r2SCAN run on amorphous In-Ga-Zn oxide (In:Ga:Zn = 1:4:1), O vacancy (charge +1; the missing O was bonded to 2 Ga and 1 Zn; nearest metals Ga at 1.7 Å, Ga at 2.5 Å, Zn at 2.6 Å, Ga at 2.9 Å and Ga at 3.5 Å) (remark: not checked against measurements; a learned potential made the glass; it may ionize in a larger cell; this form is never the stable one in HSE06) finished: standard deviation σ of the entire In, Ga and H hyperfine pattern in ESR = 135.4 mT, RMS field spread σB of the whole In, Ga and H EPR hyperfine pattern about its center of gravity (largest single-nucleus contribution excluded) = 19.4 mT, participation ratio P of the spin distribution (~170-atom cell, whole cell = 1) = 0.027
HSE06 on r²SCAN geometries run on amorphous phase of In-Ga-Zn-O with 10:1:1 cation stoichiometry, O vacancy holding one H (charge 0; as H on metal; the missing O was bonded to 2 In and 1 Ga; nearest metals In at 2.1 Å, Ga at 2.2 Å, In at 2.4 Å, Zn at 3.8 Å and In at 3.9 Å) (remark: not checked against measurements; a learned potential made the glass; it may ionize in a larger cell; this form is never the stable one in HSE06) finished: standard deviation σ of the entire In, Ga and H hyperfine pattern in ESR = 545.5 mT, RMS field spread σB of the whole In, Ga and H EPR hyperfine pattern about its center of gravity (largest single-nucleus contribution excluded) = 24.6 mT, participation ratio P of the spin distribution (~180-atom cell, whole cell = 1) = 0.029
LAK on r²SCAN geometries run on amorphous In-Ga mixed oxide with a molar In-to-Ga ratio of 1:5, O vacancy holding one H (charge 0; as H on metal; the missing O was bonded to 3 Ga; nearest metals Ga at 1.9 Å, Ga at 1.9 Å, Ga at 2.5 Å, Ga at 3.3 Å and Ga at 3.5 Å) (remark: not checked against measurements; a learned potential made the glass; this form is never the stable one in HSE06) finished: standard deviation σ of the entire In, Ga and H hyperfine pattern in ESR = 97.0 mT, RMS field spread σB of the whole In, Ga and H EPR hyperfine pattern about its center of gravity (largest single-nucleus contribution excluded) = 10.3 mT, participation ratio P of the spin distribution (~180-atom cell, whole cell = 1) = 0.033
r2SCAN run on amorphous phase of In-Ga-Zn-O with 1:3:6 cation stoichiometry, O vacancy holding one H (charge 0; as H on metal; the missing O was bonded to 2 Ga and 2 Zn; nearest metals Ga at 1.8 Å, Ga at 2.1 Å, Zn at 2.5 Å, Zn at 2.9 Å and Zn at 2.9 Å) (remark: not checked against measurements; a learned potential made the glass; this form is never the stable one in HSE06) finished: standard deviation σ of the entire In, Ga and H hyperfine pattern in ESR = 76.4 mT, RMS field spread σB of the whole In, Ga and H EPR hyperfine pattern about its center of gravity (largest single-nucleus contribution excluded) = 48.2 mT, participation ratio P of the spin distribution (~150-atom cell, whole cell = 1) = 0.060
LAK on r²SCAN geometries run on amorphous Ga-Zn mixed oxide with a molar Ga-to-Zn ratio of 1:2, O vacancy holding one H (charge 0; as H on metal; the missing O was bonded to 1 Ga and 3 Zn; nearest metals Zn at 1.7 Å, Zn at 2.0 Å, Zn at 2.1 Å, Ga at 2.2 Å and Zn at 3.3 Å) (remark: not checked against measurements; a learned potential made the glass; this form is never the stable one in HSE06) finished: standard deviation σ of the entire In, Ga and H hyperfine pattern in ESR = 23.4 mT, RMS field spread σB of the whole In, Ga and H EPR hyperfine pattern about its center of gravity (largest single-nucleus contribution excluded) = 2.4 mT, participation ratio P of the spin distribution (~160-atom cell, whole cell = 1) = 0.073
LAK on r²SCAN geometries run on amorphous In-Ga mixed oxide with a molar In-to-Ga ratio of 2:1, O vacancy holding one H (charge 0; as H on metal; the missing O was bonded to 2 In and 2 Ga; nearest metals In at 1.8 Å, Ga at 2.1 Å, In at 2.5 Å, Ga at 2.9 Å and In at 3.0 Å) (remark: not checked against measurements; a learned potential made the glass; it may ionize in a larger cell; this form is never the stable one in HSE06) finished: standard deviation σ of the entire In, Ga and H hyperfine pattern in ESR = 343.8 mT, RMS field spread σB of the whole In, Ga and H EPR hyperfine pattern about its center of gravity (largest single-nucleus contribution excluded) = 111.0 mT, participation ratio P of the spin distribution (~180-atom cell, whole cell = 1) = 0.049
LAK on r²SCAN geometries run on amorphous InGaZnO4, O vacancy holding one H (charge 0; as H on metal; the missing O was bonded to 2 Ga and 2 Zn; nearest metals Zn at 1.7 Å, Zn at 2.0 Å, Ga at 2.2 Å, Ga at 2.4 Å and Zn at 3.4 Å) (remark: not checked against measurements; a learned potential made the glass; this form is never the stable one in HSE06) finished: standard deviation σ of the entire In, Ga and H hyperfine pattern in ESR = 136.5 mT, RMS field spread σB of the whole In, Ga and H EPR hyperfine pattern about its center of gravity (largest single-nucleus contribution excluded) = 26.8 mT, participation ratio P of the spin distribution (~170-atom cell, whole cell = 1) = 0.053
HSE06 on r²SCAN geometries run on amorphous phase of In-Ga-Zn-O with 5:1:6 cation stoichiometry, O vacancy with one H 4.0 Å away (charge 0; as H on metal; the missing O was bonded to 4 Zn; the metals nearest to the vacant site are Zn at 1.7 Å, Zn at 1.9 Å, Zn at 2.0 Å, In at 2.5 Å and Zn at 3.2 Å) (remark: not checked against measurements; a learned potential made the glass; it may ionize in a larger cell; this form is never the stable one in HSE06) finished: standard deviation σ of the entire In, Ga and H hyperfine pattern in ESR = 21.4 mT, RMS field spread σB of the whole In, Ga and H EPR hyperfine pattern about its center of gravity (largest single-nucleus contribution excluded) = 15.0 mT, participation ratio P of the spin distribution (~160-atom cell, whole cell = 1) = 0.068